Computed values

## amorphous In-Ga-Zn-O (In:Ga:Zn = 3:2:1), H atom (of a hydroxyl; nearest O at 0.996 and 1.68 Å; its O has Ga at 1.93 Å (which has 4 O), In at 2.15 Å (5 O), In at 2.52 Å (6 O)) at an O vacancy holding two H (charge +2; as one H on metal and a hydroxyl; the missing O was bonded to 3 In and 1 Ga; nearest metals In at 2.1 Å, In at 2.2 Å, Ga at 2.4 Å, In at 2.4 Å and Ga at 3.7 Å)
r²SCAN results
remark: such values missed their lab check, which had only other elements; a learned potential made the glass
nuclear quadrupole coupling constant C_Q of ²H: 0.199 MHz
quadrupolar asymmetry parameter ηQ: 0.05

## non-crystalline Ga-Zn oxide of metal composition Ga:Zn = 2:1, H atom (neighbours Zn at 1.63 Å (which has 3 O), Ga at 1.76 Å (4 O); nearest O at 2.32 and 2.57 Å) at an O vacancy holding two H (charge +2; as one H on metal and a hydroxyl; the missing O was bonded to 2 Ga and 2 Zn; nearest metals Ga at 1.9 Å, Zn at 1.9 Å, Ga at 2.4 Å, Zn at 2.5 Å and Zn at 3.3 Å)
r²SCAN results
remark: such values missed their lab check, which had only other elements; a learned potential made the glass
nuclear quadrupole coupling constant C_Q of ²H: 0.076 MHz
quadrupolar asymmetry parameter ηQ: 0.24

## a-InGaZnO4 at a low density of 4.75 g/cm³, H atom (of a hydroxyl; nearest O at 0.972 and 2.32 Å; its O has Ga at 2.05 Å (which has 5 O), Zn at 2.15 Å (4 O), In at 2.33 Å (5 O)) at interstitial H (charge +1; as a hydroxyl; nearest metals Ga at 2.4 Å, Zn at 2.6 Å, In at 2.7 Å, Ga at 3.2 Å and Zn at 3.3 Å)
LAK on r²SCAN geometries results
remark: such values missed their lab check, which had only other elements; a learned potential made the glass; includes a lasting rearrangement of the glass
nuclear quadrupole coupling constant C_Q of ²H: 0.282 MHz
quadrupolar asymmetry parameter ηQ: 0.04

## non-crystalline In-Ga oxide of metal composition In:Ga = 2:1, H atom (neighbours Ga at 1.55 Å (which has 4 O); nearest O at 2.56 and 2.61 Å) at an O vacancy holding one H (charge -1; as H on metal; the missing O was bonded to 1 In and 2 Ga; nearest metals Ga at 1.7 Å, Ga at 1.9 Å, In at 1.9 Å, In at 3.2 Å and In at 3.3 Å)
LAK on r²SCAN geometries results
remark: such values missed their lab check, which had only other elements; a learned potential made the glass; it may ionize in a larger cell; metals trap two of the electrons, and in HSE06 such forms are almost never as stable as charge +1
nuclear quadrupole coupling constant C_Q of ²H: 0.078 MHz
quadrupolar asymmetry parameter ηQ: 0.08